Computed values

crystal, symmetry, system, method, remark, result
BN, "F-43m, no. 216", "nitrogen self-interstitial, charge +1, spin 1, about D2d symmetry, nucleus: N with 4 B at 1.52 to 1.58 Å, 2.25 Å from the atom with the most spin, mean of 8 alike", r2SCAN on HSE06 geometries, in a test radical the isotropic part was over 25% off the all-electron value, a_iso(¹⁴N) 4.83 MHz; dipolar hyperfine coupling T of ¹⁴N (A∥ = A_iso + 2T) 1.43 MHz
"Cu2O(100) with a bridging OH density of 5.6 nm⁻², as a model of the native oxide on Cu", -, "reaction AcOH → OAc* + H* (by O-H scission; AcOH = acetic acid), cell footprint 1.43 nm²", HSE06-D3(BJ)//r2SCAN+rVV10, not checked against measurements, "final-state energy with products adsorbed, relative to reactants at infinite separation -0.40 eV"
Ir, "Fm-3m, no. 225", "migration of a substitutional Mg impurity atom into a neighboring V_Ir, jump vector (0, 0.5, 0.5) in fractional coordinates, jump length 2.72 Å", DFT (r2SCAN), not checked against measurements, migration barrier 0.69 eV
CoH(PF3)2* dissociation to Co(PF3)2* + H* on the CoSi(100) surface exposing both Co and Si, -, -, r2SCAN+rVV10//rev-vdW-DF2, this method puts whole depositions too far uphill; a bond is so stretched that an adsorbate may be little more than its pieces; the energy of spin polarization is rev-vdW-DF2's; the slab's lower magnetic state isn't used, ΔE_r (each adsorbed species calculated separately) 0.13 eV
amorphous HfSiO4, -, "reaction Si-O + H2O → Si-OH + H-O of one molecule with one Si-O bond, mean over 3 typical bonds", PBE0-D3(BJ) on r2SCAN+rVV10 geometries, "barely checked against measurements; a learned potential made the glass; probably about 0.2 eV too low, to judge by coupled cluster on molecules; the search is unsure in glasses with a metal; at some sites the attacked bond doesn't fully break; at some sites it includes the molecule's move from another atom, where it may react more easily", activation barrier ΔE‡ referenced to the molecule's most stable precursor state at the bond 1.89 eV
the gas-phase dissociative ionization e⁻ + SiBr(OMe) → SiBr + OCH3⁺ (rearranged) + 2 e⁻, -, -, PBE0-D3(BJ)//ωB97X-D3(BJ), not checked against measurements, thermodynamic energy threshold E_thr at 0 K 11.88 eV
gas-phase reaction HF + Si(CH3)(OSiH3)3 → CH4 + SiF(OSiH3)3, -, second reactant: a molecular model of a methyl; surface modeled: a low-k organosilicate, ωB97X-D3(BJ), -, molar activation entropy from infinitely separated reactants along the singlet reaction path at 1 bar and 298 K -157.5 J/(mol K); change in zero-point energy on going from the free reactants to the singlet transition state 2.2 kJ/mol
pristine (0001) facet of α-phase Al2O3, -, "Si atom (bonded to 4 Cl) of intact adsorbed SiCl4, surface concentration Γ = 0.73 nm⁻²", HSE06 ΔSCF on r2SCAN+rVV10 geometries, "not checked against measurements; at best metastable, as a reacted form is lower", XPS chemical shift of Si 2p3/2 vs. Si bonded to 4 Cl in SiCl4(g) -0.28 eV
unsupported 8-cation-layer (011) slab cleaved from ferroelectric o-ZrO2 (Pca21), -, "c as the polar axis, uptake of 1 HF per surface in a 38 Å² cell", r2SCAN+rVV10, not checked against measurements; it may have no barrier to the lower form; only metastable, mean bond length of F bound to 1 cation (at the polarization's negative face) 1.91 Å; mean Bader charge of F bound to 1 cation (at the polarization's negative face) -0.69 e; ⟨d_M–O⟩ for μ_2-O at the negative polar surface 2.03 Å; average Bader charge of O bonded to 2 cations at the negative polar face -1.27 e; ⟨d_M–O⟩ for μ_3-O at the negative polar surface 2.10 Å; average Bader charge of O bonded to 3 cations at the negative polar face -1.30 e
amorphous In-Ga-Zn oxide (In:Ga:Zn = 5:1:3), -, "In atom (neighbours O at 2.11, 2.11, 2.18, 2.22, 2.24 and 2.28 Å; nearest metal Zn at 3.13 Å; 4.56 Å from the defect) at interstitial H (charge 0; as H on metal; nearest metals Zn at 1.8 Å, In at 2.0 Å, In at 2.7 Å, Zn at 2.9 Å and Zn at 3.6 Å)", HSE06 on r2SCAN geometries, a learned potential made the glass; the structure isn't a minimum in HSE06; this method's Ga and In couplings were 30 to 70% too small in two measured radicals; the isotropic part lacks core polarization; this form is never the stable one in HSE06, isotropic part of the ¹¹⁵In hyperfine tensor -39.4 MHz; A_min(¹¹⁵In) (hyperfine principal value of smallest magnitude) -30.4 MHz; second-strongest principal hyperfine coupling to the indium-115 nucleus -43.3 MHz; ¹¹⁵In HFCC (largest-magnitude principal component) -44.5 MHz
Ga3Hf2, "Fdd2, no. 43", "geometry optimized at the r²SCAN level, axis convention c < a < b", DFT-PBEsol, -, ballistic conductance per unit area across the (111) plane 0.453 ×10¹⁵ S/m²
MoO2F + SiH3F abstraction channel of the gas-phase MoO2F2 + SiH3 reaction, -, -, transition-state theory with Eckart tunneling on r2SCAN-D4//ωB97X-D3(BJ), "not checked against measurements; a far lower saddle may exist; overstated, as the saddle lies below the reactants", log10 of the bimolecular rate constant in cm³/(molecule·s) at 100 °C (high-pressure limit) -12.9; log10 of the bimolecular rate constant in cm³/(molecule·s) at 200 °C (high-pressure limit) -13.0; log10 of the bimolecular rate constant in cm³/(molecule·s) at 300 °C (high-pressure limit) -13.1; log10 of the bimolecular rate constant in cm³/(molecule·s) at 400 °C (high-pressure limit) -13.1
Al2O3 on Si(001), -, "Si dangling bond (backed by three Si) (charge +1; 1.0 Å into the Si from the interface; nearest its centre are Si at 0.0 Å, Si at 2.3 Å and Si at 2.3 Å) in a stack", PBEsol on HSE06 geometries, atoms' shifts narrowly missed their lab check; one small model of the interface, "initial-state contribution to the defect-induced Si 2p binding-energy shift of an atom 0.0 Å from the defect's center 1.22 eV; defect-induced Si 2p XPS binding energy shift in the initial-state approximation, averaged over 2 atoms located 2.3 Å from the center of the defect 0.55 eV; initial-state contribution to the defect-induced Si 2p binding-energy shift of an atom 2.4 Å from the defect's center 0.48 eV; change in Si 2p binding energy on introducing the defect (initial-state model, single atom, lower in value of 2 kinds of site 3.1 Å from the defect centre) 0.50 eV; initial-state contribution to the defect-induced Si 2p binding-energy shift ΔE_B of an individual atom 3.1 Å from the defect center (algebraically higher of 2 distinct shifts at that distance) 0.56 eV; initial-state contribution to the defect-induced O 1s binding-energy shift of an atom 3.3 Å from the defect's center 0.42 eV"
H/Si(110) (1 H on each first-layer Si), -, "(tert-butyl)phosphine adsorbed, cell footprint 1.25 nm²", transition-state theory on optB88-vdW//r2SCAN+rVV10, not checked against measurements, decadic logarithm of the molecular desorption rate constant in s⁻¹ at 150 °C 12.2; decadic logarithm of the molecular desorption rate constant in s⁻¹ at 250 °C 12.9
a shorted capacitor of tetragonal (P4mm) BaTiO3 (001) between Pt(001) electrodes, -, "13 cation planes thick, ending in TiO2, fcc Pt strained to fit the film, abrupt single-domain model", RPBE on r2SCAN+rVV10 geometries, "not checked against measurements; carriers spilled into the film in r2SCAN+rVV10, so barriers and fields reflect a pinned band edge, not the interface", electric field across the film thickness (negative when opposing the polarisation) -2.0 MV/cm
amorphous gallium zinc oxide with an atomic Ga:Zn ratio of 2:1, -, "Ga atom (bonded to 6 O; 2.89 Å from the defect) at interstitial H (charge +1; as a hydroxyl; nearest metals Zn at 2.2 Å, Zn at 2.4 Å, Zn at 2.5 Å, Ga at 2.7 Å and Zn at 2.9 Å)", LAK on r2SCAN geometries, such values missed their lab check; a learned potential made the glass, ⁷¹Ga C_Q -20.0 MHz